Calculated properties

Cu self-diffusion in bulk fcc Cu by RPBE (remark: the same calculation in r2SCAN missed its lab check) => Q (formation + migration) 1.69 eV